Relaxed structures from a DFT study of interstitial H at the (-111) twin boundary in monoclinic HfO2

They can include metastable forms and reference structures, such as a clean host or a free molecule. Learned potentials proposed many of the starting structures, and made any amorphous part.

A periodic cell (HHf120O240, charge +1), relaxed in r2SCAN:
361
Lattice="10.2331 -6.5272 0 9.9524 6.5272 0 3.0351 1.2752 31.4417" pbc="T T T"
O 1.846 0.608 0.111
O 8.574 0.608 0.11
O 15.303 0.608 0.11
O 10.207 -2.836 0.341
O 6.703 3.692 0.34
O 13.433 3.692 0.34
O 6.466 -0.676 0.533
O 13.196 -0.676 0.533
O 9.691 5.851 0.534
Hf 10.146 -5.043 0.593
Hf 6.641 1.484 0.593
Hf 13.37 1.485 0.592
Hf 8.474 -1.484 0.803
Hf 15.204 -1.484 0.803
Hf 11.699 5.043 0.804
Hf 5.264 -2.174 1.196
Hf 11.993 -2.175 1.192
Hf 8.488 4.353 1.193
O 7.186 -3.042 1.308
O 13.915 -3.042 1.308
Hf 3.462 1.443 1.315
Hf 10.191 1.443 1.314
Hf 16.919 1.443 1.315
O 10.41 3.485 1.308
O 3.678 -0.718 1.647
O 10.407 -0.718 1.645
O 17.136 -0.718 1.645
O 11.712 -4.191 1.9
O 8.207 2.336 1.899
O 14.936 2.336 1.901
O 8.931 -5.008 2.218
O 5.427 1.518 2.218
O 12.156 1.518 2.217
O 8.203 -1.029 2.86
O 14.933 -1.028 2.859
O 11.428 5.498 2.861
O 5.424 -1.863 3.242
O 12.153 -1.864 3.239
O 8.648 4.664 3.24
O 3.229 1.234 3.487
O 9.958 1.234 3.486
O 16.686 1.234 3.487
Hf 3.415 -0.951 3.768
Hf 10.143 -0.952 3.765
Hf 16.873 -0.952 3.766
O 9.981 -2.991 3.892
O 6.476 3.536 3.892
O 13.206 3.536 3.892
Hf 11.931 -3.909 4.038
Hf 8.427 2.618 4.037
Hf 15.156 2.618 4.04
Hf 8.69 -4.549 4.209
Hf 5.185 1.977 4.209
Hf 11.914 1.978 4.207
O 10.635 -5.436 4.392
O 7.13 1.091 4.392
O 13.859 1.091 4.393
Hf 6.945 -0.943 4.464
Hf 13.674 -0.944 4.461
Hf 10.169 5.585 4.463
O 7.176 -3.134 4.781
O 13.904 -3.134 4.779
O 10.4 3.393 4.778
O 4.952 -0.049 4.984
O 11.681 -0.049 4.979
O 18.41 -0.049 4.982
O 8.87 -0.844 5.362
O 15.599 -0.843 5.362
O 12.094 5.685 5.365
O 11.726 -3.452 6.034
O 8.222 3.077 6.032
O 14.951 3.078 6.036
O 8.923 -4.27 6.404
O 5.416 2.256 6.405
O 12.146 2.258 6.403
O 6.699 -1.167 6.619
O 13.427 -1.167 6.615
O 9.923 5.359 6.619
Hf 6.939 -3.358 6.922
Hf 13.665 -3.359 6.92
Hf 10.166 3.168 6.917
O 3.243 1.133 7.047
O 9.971 1.133 7.041
O 16.701 1.134 7.043
Hf 5.189 0.239 7.165
Hf 11.921 0.239 7.157
Hf 18.65 0.24 7.163
Hf 1.946 -0.422 7.36
Hf 8.675 -0.422 7.356
Hf 15.404 -0.419 7.353
O 3.891 -1.311 7.501
O 10.621 -1.311 7.497
O 17.35 -1.31 7.502
Hf 10.431 -3.347 7.609
Hf 6.927 3.181 7.603
Hf 13.655 3.181 7.609
O 10.672 -5.541 7.923
O 7.162 0.986 7.923
O 13.897 0.989 7.917
O 8.445 -2.434 8.143
O 15.172 -2.431 8.136
O 11.668 4.093 8.143
O 12.37 -3.253 8.506
O 8.868 3.269 8.501
O 15.596 3.275 8.511
O 4.993 0.647 9.183
O 11.732 0.657 9.167
O 18.455 0.663 9.174
O 2.183 -0.132 9.568
O 8.911 -0.137 9.558
O 15.638 -0.127 9.561
O 10.193 -3.576 9.764
O 6.686 2.955 9.757
O 13.415 2.956 9.762
Hf 6.913 0.76 10.057
Hf 13.657 0.764 10.058
Hf 20.378 0.764 10.066
O 6.732 -1.265 10.172
O 13.461 -1.268 10.157
O 9.958 5.258 10.154
Hf 8.683 -2.156 10.322
Hf 15.404 -2.159 10.308
Hf 11.904 4.368 10.324
Hf 12.168 -2.801 10.489
Hf 8.666 3.731 10.475
Hf 15.387 3.732 10.493
O 14.111 -3.719 10.639
O 10.609 2.807 10.65
Hf 10.465 0.762 10.741
O 17.337 2.816 10.651
Hf 3.723 0.77 10.769
Hf 17.185 0.782 10.751
O 17.363 -1.413 11.043
O 10.636 -1.419 11.057
O 13.852 5.109 11.072
O 11.945 -4.847 11.3
O 8.44 1.679 11.27
O 15.168 1.69 11.293
O 19.116 0.85 11.684
O 5.665 0.888 11.695
O 12.396 0.853 11.674
O 8.441 -1.716 12.334
O 15.17 -1.733 12.324
O 11.651 4.808 12.338
O 12.385 -2.528 12.649
O 8.875 3.993 12.638
O 15.6 4.011 12.653
O 3.453 0.522 12.901
O 10.197 0.523 12.874
O 16.912 0.542 12.884
Hf 10.404 -1.634 13.227
Hf 17.128 -1.59 13.185
Hf 13.608 4.895 13.236
Hf 12.102 -4.548 13.331
O 10.185 -3.674 13.253
Hf 8.628 1.945 13.276
Hf 15.331 1.99 13.325
O 6.705 2.873 13.338
O 13.406 2.854 13.253
Hf 5.378 1.284 13.747
Hf 12.131 1.281 13.721
Hf 18.844 1.304 13.741
Hf 7.223 -1.668 13.953
Hf 13.957 -1.678 13.954
O 7.399 0.491 14
O 14.128 0.482 13.982
O 20.845 0.484 14.011
Hf 10.423 4.853 13.951
O 13.872 -3.894 14.219
O 10.349 2.619 14.237
O 17.1 2.648 14.215
O 5.281 -0.784 14.443
O 12.019 -0.791 14.438
O 18.728 -0.793 14.441
O 9.135 -1.404 14.799
O 15.871 -1.419 14.788
O 12.315 5.082 14.817
H 7.314 3.224 15.049
O 5.523 2.131 15.625
O 12.291 2.117 15.6
O 18.992 2.137 15.609
O 8.06 3.171 15.69
O 11.795 -3.368 15.849
O 15.022 3.166 15.85
O 7.169 -2.015 16.143
O 13.906 -2.041 16.148
O 10.3 4.451 16.16
O 3.718 0.254 16.281
O 10.482 0.252 16.309
O 17.187 0.283 16.28
Hf 13.798 -4.196 16.433
Hf 10.405 2.307 16.438
Hf 17.045 2.359 16.435
Hf 5.195 -1.238 16.604
Hf 11.949 -1.238 16.605
Hf 18.653 -1.145 16.636
Hf 8.637 -0.623 16.807
Hf 15.363 -0.638 16.818
Hf 11.845 5.88 16.813
O 6.631 0.217 17.04
O 13.39 0.222 16.996
O 20.096 0.237 17.015
Hf 10.353 -4.21 17.1
Hf 13.609 2.288 17.108
Hf 6.765 2.248 17.186
O 10.07 -2.044 17.394
O 16.799 -2.047 17.409
O 13.289 4.473 17.395
O 12.256 -5.13 17.628
O 15.501 1.41 17.637
O 8.748 1.495 17.567
O 4.8 2.405 18.046
O 11.583 2.416 18.022
O 18.272 2.445 18.029
O 12.28 -1.792 18.573
O 8.76 4.743 18.576
O 15.497 4.729 18.571
O 8.348 -0.91 18.94
O 11.559 5.582 18.945
O 15.07 -0.935 18.957
O 10.542 -4.017 19.255
O 7.022 2.492 19.291
O 13.774 2.502 19.261
Hf 10.321 -1.828 19.531
Hf 17.04 -1.827 19.545
Hf 13.542 4.69 19.535
O 3.786 0.209 19.596
O 10.525 0.225 19.571
O 17.256 0.217 19.583
Hf 12.053 -5.438 19.781
Hf 8.566 1.094 19.79
Hf 15.29 1.092 19.788
Hf 5.048 1.762 20.013
Hf 11.806 1.77 19.989
Hf 18.522 1.781 19.975
O 9.84 2.644 20.145
O 13.326 -3.889 20.176
Hf 6.822 -1.844 20.187
Hf 13.55 -1.849 20.196
O 16.563 2.642 20.173
Hf 10.045 4.68 20.192
O 6.581 0.324 20.512
O 13.315 0.332 20.508
O 20.04 0.335 20.499
O 8.8 -2.719 20.726
O 15.521 -2.73 20.741
O 12.027 3.794 20.733
O 11.611 -1.898 21.094
O 8.108 4.615 21.097
O 14.84 4.616 21.093
O 8.775 0.619 21.755
O 15.503 0.603 21.763
O 11.992 7.132 21.761
O 4.836 1.47 22.144
O 11.567 1.471 22.132
O 18.298 1.474 22.133
O 7.061 -1.635 22.349
O 10.283 4.891 22.346
O 13.785 -1.635 22.353
O 10.523 -3.929 22.726
Hf 6.826 0.55 22.664
Hf 13.557 0.552 22.665
Hf 20.282 0.555 22.658
O 7.015 2.595 22.734
O 13.747 2.595 22.729
Hf 8.569 -3.038 22.925
Hf 15.297 -3.035 22.934
Hf 11.794 3.489 22.928
Hf 11.82 -2.389 23.091
Hf 8.316 4.136 23.093
Hf 15.047 4.136 23.089
O 9.865 -1.493 23.262
O 16.593 -1.495 23.271
O 13.089 5.031 23.266
Hf 3.327 0.545 23.358
Hf 10.065 0.547 23.358
Hf 16.793 0.548 23.356
O 13.328 -3.794 23.654
O 9.825 2.733 23.652
O 16.554 2.733 23.651
O 5.315 -0.37 23.864
O 12.043 -0.366 23.865
O 18.773 -0.369 23.862
O 8.118 0.488 24.238
O 14.845 0.493 24.242
O 21.568 0.492 24.241
O 15.505 -3.527 24.91
O 12.002 2.999 24.906
O 18.73 3.002 24.904
O 11.585 -2.696 25.261
O 8.082 3.829 25.263
O 14.811 3.829 25.261
O 3.569 0.763 25.5
O 10.299 0.764 25.499
O 17.029 0.764 25.5
Hf 13.566 -3.579 25.823
O 7.054 -1.542 25.823
O 13.782 -1.542 25.823
Hf 10.063 2.948 25.823
Hf 16.791 2.948 25.821
O 10.278 4.985 25.822
Hf 11.824 -0.677 26.041
Hf 18.552 -0.677 26.04
Hf 15.047 5.85 26.039
Hf 8.332 0.002 26.232
Hf 15.061 0.003 26.232
Hf 11.555 6.53 26.232
O 6.362 0.882 26.415
O 13.09 0.883 26.418
O 19.818 0.883 26.417
Hf 10.073 -3.596 26.475
Hf 6.569 2.931 26.478
Hf 13.298 2.931 26.476
O 9.849 -1.41 26.744
O 16.578 -1.411 26.745
O 13.073 5.116 26.744
O 12.045 -4.491 27.047
O 8.541 2.035 27.048
O 15.27 2.036 27.048
O 14.842 -3.637 27.427
O 11.337 2.891 27.426
O 18.066 2.891 27.425
O 12.075 -1.356 27.967
O 18.803 -1.355 27.966
O 15.298 5.173 27.967
O 8.123 -0.317 28.362
O 14.852 -0.317 28.363
O 11.347 6.21 28.362
O 10.313 -3.391 28.607
O 6.809 3.136 28.608
O 13.537 3.136 28.607
Hf 10.036 -1.207 28.907
Hf 16.764 -1.207 28.908
Hf 13.26 5.32 28.907
O 3.517 0.86 28.985
O 10.246 0.86 28.984
O 16.974 0.861 28.984
Hf 8.254 1.724 29.19
Hf 14.982 1.724 29.19
Hf 21.711 1.724 29.19
Hf 4.952 2.309 29.4
Hf 11.681 2.309 29.399
Hf 18.409 2.31 29.398
Hf 13.304 -1.252 29.566
Hf 9.799 5.275 29.565
Hf 16.528 5.275 29.565
O 6.425 0.821 29.717
O 13.153 0.821 29.718
O 19.881 0.821 29.718
O 13.236 -3.409 29.848
O 9.731 3.118 29.848
O 16.459 3.118 29.847
O 8.602 -2.044 30.177
O 15.331 -2.041 30.181
O 11.826 4.485 30.179
O 11.358 -1.048 30.387
O 18.086 -1.048 30.387
O 14.582 5.479 30.387
O 7.766 2.508 31.192
O 14.495 2.508 31.191
O 21.223 2.508 31.192

A periodic cell (HHf120O240, charge +1), relaxed in r2SCAN:
361
Lattice="10.2331 -6.5272 0 9.9524 6.5272 0 3.0351 1.2752 31.4417" pbc="T T T"
O 10.237 -2.776 0.15
O 6.731 3.751 0.15
O 13.459 3.751 0.15
O 6.485 -0.62 0.346
O 13.213 -0.62 0.347
O 9.708 5.907 0.346
Hf 10.164 -4.985 0.409
Hf 6.66 1.542 0.41
Hf 13.387 1.542 0.41
Hf 8.493 -1.426 0.62
Hf 15.22 -1.427 0.619
Hf 11.716 5.101 0.619
Hf 5.281 -2.113 1.021
Hf 12.009 -2.112 1.025
Hf 8.504 4.415 1.022
O 7.203 -2.984 1.12
O 13.93 -2.984 1.119
Hf 3.48 1.501 1.133
Hf 10.209 1.501 1.133
Hf 16.937 1.501 1.132
O 10.426 3.544 1.119
O 3.693 -0.66 1.464
O 10.421 -0.66 1.466
O 17.149 -0.66 1.465
O 11.729 -4.133 1.717
O 8.224 2.394 1.717
O 14.953 2.394 1.716
O 8.947 -4.95 2.032
O 5.443 1.578 2.033
O 12.171 1.578 2.034
O 8.216 -0.97 2.677
O 14.943 -0.972 2.677
O 11.44 5.556 2.675
O 5.437 -1.806 3.06
O 12.165 -1.805 3.063
O 8.661 4.722 3.061
O 3.244 1.293 3.302
O 9.972 1.293 3.303
O 16.701 1.293 3.302
Hf 3.425 -0.894 3.587
Hf 10.153 -0.893 3.591
Hf 16.88 -0.894 3.588
O 9.994 -2.934 3.706
O 6.49 3.594 3.709
O 13.218 3.594 3.708
Hf 11.943 -3.852 3.86
Hf 8.44 2.676 3.862
Hf 15.167 2.675 3.86
Hf 8.701 -4.491 4.029
Hf 5.197 2.035 4.03
Hf 11.925 2.035 4.032
O 10.647 -5.379 4.21
O 7.144 1.149 4.21
O 13.871 1.148 4.209
Hf 6.958 -0.885 4.285
Hf 13.684 -0.884 4.287
Hf 10.182 5.641 4.284
O 7.186 -3.076 4.597
O 13.915 -3.077 4.598
O 10.41 3.451 4.599
O 4.965 0.009 4.797
O 11.692 0.01 4.801
O 18.421 0.009 4.799
O 2.152 -0.786 5.18
O 8.881 -0.786 5.184
O 15.608 -0.784 5.183
O 11.734 -3.389 5.851
O 8.232 3.136 5.854
O 14.959 3.136 5.852
O 8.93 -4.213 6.22
O 5.428 2.315 6.221
O 12.154 2.315 6.223
O 6.708 -1.108 6.436
O 13.436 -1.108 6.438
O 9.932 5.417 6.436
Hf 6.947 -3.3 6.74
Hf 13.675 -3.301 6.739
Hf 10.17 3.226 6.745
O 3.251 1.191 6.856
O 9.979 1.191 6.859
O 16.707 1.192 6.86
Hf 5.201 0.299 6.987
Hf 11.924 0.3 6.995
Hf 18.655 0.297 6.982
Hf 1.954 -0.362 7.177
Hf 8.682 -0.362 7.182
Hf 15.41 -0.361 7.18
O 3.901 -1.252 7.318
O 10.629 -1.253 7.325
O 17.357 -1.253 7.319
Hf 10.438 -3.289 7.428
Hf 6.937 3.238 7.43
Hf 13.663 3.241 7.428
O 10.675 -5.483 7.739
O 7.177 1.046 7.744
O 13.898 1.046 7.742
O 8.452 -2.375 7.958
O 15.181 -2.376 7.958
O 11.676 4.152 7.96
O 12.379 -3.201 8.322
O 8.875 3.327 8.333
O 15.604 3.332 8.325
O 5.003 0.723 8.989
O 11.72 0.727 9.003
O 18.458 0.717 8.994
O 2.186 -0.075 9.374
O 8.919 -0.07 9.384
O 15.645 -0.072 9.38
O 10.198 -3.51 9.578
O 6.691 3.013 9.579
O 13.424 3.015 9.579
Hf 6.94 0.83 9.892
Hf 13.647 0.826 9.881
Hf 20.378 0.812 9.879
O 6.742 -1.207 9.977
O 13.464 -1.207 9.963
O 9.96 5.311 9.983
Hf 8.688 -2.098 10.142
Hf 15.412 -2.1 10.132
Hf 11.909 4.43 10.14
Hf 12.168 -2.73 10.3
Hf 8.665 3.768 10.323
Hf 15.399 3.794 10.306
O 14.114 -3.652 10.472
O 10.621 2.874 10.481
O 17.346 2.869 10.471
Hf 3.731 0.829 10.566
Hf 10.439 0.839 10.6
Hf 17.189 0.829 10.577
O 3.911 -1.357 10.878
O 17.367 -1.36 10.877
O 10.638 -1.347 10.882
O 11.943 -4.785 11.097
O 8.442 1.749 11.129
O 15.176 1.745 11.11
O 5.652 0.91 11.484
O 12.396 0.91 11.504
O 19.129 0.905 11.508
O 8.45 -1.662 12.15
O 15.163 -1.633 12.138
O 11.669 4.906 12.147
O 12.381 -2.457 12.458
O 8.874 4.07 12.485
O 15.62 4.077 12.463
O 3.458 0.594 12.706
O 10.187 0.602 12.739
O 16.927 0.598 12.71
Hf 10.407 -1.554 13.044
Hf 17.133 -1.565 13.029
Hf 13.628 4.968 13.044
Hf 12.088 -4.485 13.11
O 10.177 -3.604 13.059
Hf 15.347 2.051 13.133
O 6.661 2.927 13.05
O 13.429 2.929 13.065
Hf 8.611 2.073 13.255
Hf 5.402 1.35 13.518
Hf 12.137 1.369 13.531
Hf 18.844 1.371 13.553
Hf 13.955 -1.589 13.748
O 7.357 0.519 13.735
Hf 7.226 -1.592 13.757
O 14.148 0.559 13.82
O 20.848 0.566 13.847
Hf 10.447 4.92 13.755
O 13.858 -3.827 14.012
O 17.106 2.707 14.045
O 10.493 2.752 13.969
O 5.271 -0.736 14.27
O 12.038 -0.725 14.256
O 18.739 -0.747 14.289
O 9.135 -1.329 14.62
O 15.858 -1.339 14.605
O 12.342 5.173 14.637
O 5.516 2.182 15.424
O 12.309 2.181 15.426
O 19.01 2.205 15.431
O 8.35 2.769 15.356
O 11.797 -3.293 15.625
O 15.042 3.242 15.692
O 13.922 -1.989 15.975
O 7.188 -1.942 15.968
O 10.315 4.551 15.965
Hf 13.749 -4.134 16.122
O 3.748 0.333 16.122
O 10.505 0.319 16.095
O 17.215 0.37 16.09
Hf 10.384 2.374 16.203
Hf 17.057 2.447 16.251
Hf 5.224 -1.165 16.413
Hf 11.976 -1.153 16.415
Hf 18.718 -1.008 16.449
Hf 8.669 -0.563 16.625
Hf 15.396 -0.554 16.577
Hf 11.877 5.944 16.62
O 6.665 0.309 16.831
O 13.423 0.284 16.805
Hf 6.946 2.333 16.802
Hf 10.368 -4.116 16.911
O 20.115 0.332 16.9
Hf 13.61 2.361 16.92
O 16.891 -2.022 17.118
O 10.105 -1.971 17.213
O 13.313 4.549 17.21
O 12.273 -5.039 17.411
O 15.519 1.463 17.447
O 8.825 1.49 17.468
O 11.581 2.494 17.84
O 4.738 2.665 17.837
O 18.291 2.529 17.851
H 15.006 -2.899 17.958
O 12.305 -1.73 18.394
O 8.805 4.781 18.382
O 15.531 4.79 18.387
O 15.115 -0.979 18.694
O 8.369 -0.87 18.766
O 11.606 5.66 18.765
O 7.003 2.532 18.999
O 10.571 -3.955 19.072
O 13.804 2.571 19.075
Hf 17.116 -1.796 19.328
O 3.851 0.305 19.332
Hf 13.578 4.756 19.344
Hf 10.345 -1.765 19.354
O 10.551 0.277 19.401
O 17.278 0.259 19.359
Hf 12.087 -5.364 19.575
Hf 15.323 1.139 19.577
Hf 8.582 1.156 19.584
Hf 11.824 1.833 19.777
Hf 18.551 1.831 19.781
Hf 5.107 1.798 19.877
O 13.369 -3.831 19.998
Hf 6.853 -1.798 19.999
Hf 13.567 -1.789 20.024
O 9.858 2.701 19.982
O 16.577 2.686 19.988
Hf 10.092 4.735 20.001
O 6.623 0.387 20.331
O 13.361 0.38 20.29
O 20.069 0.389 20.302
O 8.825 -2.678 20.542
O 15.569 -2.681 20.542
O 12.057 3.856 20.539
O 11.64 -1.844 20.915
O 8.138 4.667 20.898
O 14.866 4.704 20.906
O 12.035 7.176 21.549
O 15.538 0.641 21.557
O 8.811 0.656 21.571
O 4.873 1.52 21.939
O 11.61 1.521 21.938
O 18.328 1.522 21.935
O 7.092 -1.586 22.161
O 13.82 -1.582 22.165
O 10.314 4.942 22.152
O 10.557 -3.882 22.535
Hf 6.88 0.596 22.489
Hf 13.593 0.608 22.465
Hf 20.315 0.604 22.46
O 7.048 2.646 22.532
O 13.786 2.651 22.527
Hf 8.603 -2.989 22.737
Hf 15.335 -2.976 22.747
Hf 11.828 3.536 22.734
Hf 11.853 -2.34 22.911
Hf 8.353 4.186 22.903
Hf 15.08 4.192 22.902
O 9.897 -1.446 23.08
O 16.628 -1.445 23.082
O 13.12 5.08 23.077
Hf 3.354 0.591 23.168
Hf 10.104 0.596 23.162
Hf 16.824 0.6 23.16
O 13.364 -3.746 23.459
O 9.86 2.783 23.456
O 16.586 2.782 23.457
O 5.345 -0.311 23.671
O 12.079 -0.315 23.67
O 18.806 -0.317 23.664
O 14.875 0.546 24.043
O 21.603 0.537 24.04
O 8.157 0.544 24.055
O 15.54 -3.479 24.714
O 12.036 3.049 24.71
O 18.762 3.051 24.713
O 11.618 -2.646 25.071
O 8.114 3.88 25.066
O 14.843 3.884 25.067
O 3.598 0.813 25.307
O 10.335 0.814 25.309
O 17.059 0.813 25.304
Hf 13.6 -3.531 25.635
O 7.086 -1.49 25.632
O 13.815 -1.492 25.628
Hf 10.097 2.995 25.632
Hf 16.824 2.998 25.632
O 10.308 5.035 25.629
Hf 18.583 -0.627 25.848
Hf 5.127 -0.625 25.852
Hf 11.857 -0.625 25.852
Hf 8.366 0.053 26.05
Hf 15.092 0.055 26.041
Hf 11.585 6.581 26.043
O 6.394 0.934 26.222
O 13.123 0.934 26.222
O 19.85 0.933 26.218
Hf 10.104 -3.546 26.288
Hf 6.603 2.981 26.289
Hf 13.33 2.982 26.286
O 9.88 -1.36 26.555
O 16.608 -1.36 26.551
O 13.102 5.167 26.552
O 12.075 -4.44 26.855
O 8.573 2.088 26.856
O 15.301 2.089 26.853
O 14.873 -3.59 27.233
O 11.369 2.938 27.232
O 18.096 2.937 27.233
O 12.104 -1.3 27.777
O 18.831 -1.298 27.775
O 15.326 5.228 27.777
O 8.15 -0.262 28.174
O 14.879 -0.261 28.169
O 11.373 6.265 28.169
O 10.343 -3.339 28.416
O 6.84 3.188 28.415
O 13.568 3.188 28.414
Hf 10.065 -1.154 28.72
Hf 16.792 -1.152 28.716
Hf 13.287 5.374 28.717
O 3.541 0.915 28.797
O 10.271 0.915 28.797
O 16.999 0.916 28.797
Hf 8.28 1.779 29.007
Hf 15.008 1.779 29.004
Hf 21.737 1.778 29.005
Hf 4.978 2.366 29.214
Hf 11.707 2.366 29.213
Hf 18.435 2.366 29.214
Hf 6.601 -1.198 29.38
Hf 13.332 -1.198 29.379
Hf 9.825 5.329 29.378
O 6.45 0.875 29.531
O 13.179 0.875 29.529
O 19.907 0.875 29.53
O 13.256 -3.355 29.66
O 9.752 3.172 29.66
O 16.481 3.172 29.66
O 8.627 -2.001 29.974
O 15.355 -2.002 29.968
O 11.85 4.526 29.969
O 11.383 -0.994 30.2
O 18.11 -0.994 30.199
O 14.605 5.533 30.199
O 11.29 -3.962 31.006
O 7.786 2.566 31.007
O 14.514 2.565 31.006
O 4.9 1.94 31.366
O 11.629 1.94 31.365
O 18.357 1.939 31.366
